Q: What does MACE-MPA-0 (machine-learned potential) give for orthorhombic Mn3CoIr2Ge6 (Cmmm)?
A: The bulk modulus is 139 GPa.